When Ca$_{27}$SiC$_{26}$Se$_{9}$ in #156 is calculated with B3LYP, the calculated energy band gap is 2.29 eV. We ran r2SCAN+rVV10 on CsRb(SH)(SeH) in Pm and found that its mean atomic volume is 29.3 Å3/atom. We ran DFT-HSE06 on Y$_{4}$O$_{3}$N$_{2}$ in #63 and found that its calculated E$_{g}$^dir is 2.63 eV and its calculated band gap with SOC is 2.23 eV. We ran r2SCAN+rVV10 on LiBi$_{4}$S$_{7}$ in #8 and found that its E$_{form}$ is -0.50 eV per atom. In the lab, Ga (Cmce) shows a density of 5.93 g/cm³ (293 K) and a cohesive energy of 2.87 eV per atom (heat of atomization). When body-centered tetragonal Ga is calculated with DFT-r2SCAN, the density is 6.49 g/cm³, the cohesive energy (E$_{coh}$) is 2.71 eV per atom and the total density of states (TDOS) at E$_{F}$ is 0.335 per eV per atom. When PbLaMgTaO$_{6}$ in #146 is calculated with DFT-r2SCAN, the r2SCAN electronic dielectric constant is 4.97. When Na6BaHf2Ti6O20 in R-3 is calculated with r2SCAN+U, the bulk modulus B is 82 GPa. When ThHfSi$_{2}$O$_{8}$ in #119 is calculated with DFT-r2SCAN, the mean atomic volume is 12.1 Å3/atom. When the (0001) surface of LiRu3 in P-3m1 is calculated with DFT-r2SCAN, the work function φ is 3.66 eV. We ran DFT-r2SCAN on Y$_{2}$MgCo$_{2}$ in #71 and found that its modulus of rigidity (G) is 29 GPa and its modulus of elasticity is 77 GPa. We ran DFT-PBEsol on Re4TcC3 in P-6m2 and found that its net spin moment is 0.00 μB/atom. When a (1 0 0) slab of B$_{37}$N$_{35}$ in #8 is calculated with DFT-r2SCAN (remark: may be polar), the surface energy σ is 3.82 J/m2. We ran G0W0 with the Bethe-Salpeter equation (from r2SCAN) on M-LiTa$_{3}$O$_{8}$ and found that its lowest direct excitonic transition energy from G₀W₀ and the Bethe–Salpeter equation is 4.85 eV. When Hf3Zn2C2 in R-3m is calculated with DFT-r2SCAN, the E$_{form}$ is -0.68 eV per atom. We ran r2SCAN+rVV10 on a (21-31) slab of FeZr$_{6}$Br$_{12}$ in #148 and found that its surface energy σ is 0.24 J/m2. We ran DFT-HSE06 on Ca$_{2}$HfO$_{4}$ in #55 and found that its net spin moment is 0.00 μB/atom. We ran DFT-PBEsol on the (01-12) surface of Sc2C in P-3m1 and found that its work function φ is 3.12 eV. We ran DFT-r2SCAN on HfAl$_{2}$Ge in #139 and found that its total density of states (TDOS) at E$_{F}$ is 0.356 per eV per atom. When Pt8Cu3Ag5 in R-3m is calculated with r2SCAN+rVV10, the net spin moment is 0.00 μB/atom. We ran DFT-r2SCAN on full-Heusler ScPd$_{2}$Sn and found that its modulus of rigidity (G) is 37.6 GPa and its modulus of elasticity is 103 GPa. When Nb$_{2}$SnB$_{2}$ in #59 is calculated with DFT-r2SCAN, the density is 7.57 g/cm³, the formation energy ΔE$_{cp}$ relative to the most competing phases is 143 meV atom⁻¹, the cohesive energy (E$_{coh}$) is 6.24 eV per atom and the total density of states (TDOS) at E$_{F}$ is 0.36 per eV per atom. When BaSrCuAlO$_{3}$Te in #129 is calculated with HSE06+D3, the calculated energy band gap is 1.99 eV. When LiHgBO$_{3}$ in #15 is calculated with DFT-r2SCAN, the r2SCAN electronic dielectric constant is 3.70. When TlFe(CO$_{3}$)(SeO$_{3}$) in #146 is calculated with r2SCAN+U+rVV10, the modulus of rigidity (G) is 17 GPa and the modulus of elasticity is 45 GPa. When the (010) surface of GeSi19C20 in Pm is calculated with DD-RSH-CAM, as a correction to r2SCAN+rVV10, the ionisation energy (DD-RSH-CAM) is 6.27 eV and the DD-RSH-CAM electron affinity is 2.99 eV. We ran DFT-r2SCAN on Zr$_{8}$Ge$_{8}$Sb$_{3}$AsTe$_{4}$ in #6 and found that its modulus of rigidity (G) is 65 GPa and its modulus of elasticity is 159 GPa. We ran r2SCAN+rVV10 on KBa$_{2}$PCl$_{2}$ in #194 and found that its E$_{form}$ is -2.07 eV per atom. We ran DFT-r2SCAN on Hf4Co7Sn4 in P-43m and found that its highest magnetic moment on any atom is 1.35 μ_B, its saturation magnetic polarisation J$_{s}$ is 0.31 T, its absolute DOS spin polarization at E$_{F}$ is 24 % and its energy advantage of parallel spin alignment over the best alternative arrangement is 16 meV per magnetic atom. We ran the study of adsorption in HSE06+D4 (starting from r2SCAN's structures) on the (01-12) surface of NaAgGa2O4 in P-3m1 (remark: at this coverage) and found that its ΔE_H* (HSE06+D4) is 0.49 eV. We ran DFT-PBEsol on vasilite (Pd$_{16}$S$_{7}$) and found that its net spin moment is 0.00 μB/atom. We ran DFT-r2SCAN on Mg2SnO4 in Pnma and found that its net spin moment is 0.00 μB/atom. Experimentally, HgWO4 (monoclinic, C2/c) has a density of 9.212 g/cm³. We ran r2SCAN+rVV10 on HgWO$_{4}$ in #29 and found that its density is 9.11 g/cm³ and its cohesive energy (E$_{coh}$) is 5.16 eV per atom.